Calculated properties

crystal & symmetry & system & functional & average volume per atom [Å3/atom] \\
\hline
orthorhombic MgAg2SiS4 & Pmn2_1, no. 31 & - & DFT (PBEsol) & 21.0 \\
monoclinic CaGeTeSe & P2/m, no. 10 & - & rev-vdW-DF2 & 27.8 \\
In3Ga3AlP7 & R3m & - & GFN1-xTB (tight binding) & 23.6 \\
tetragonal Ti2Rh & I4/mmm, no. 139 & -1% (100) biaxial strain & SCAN+rVV10 & 14.8 \\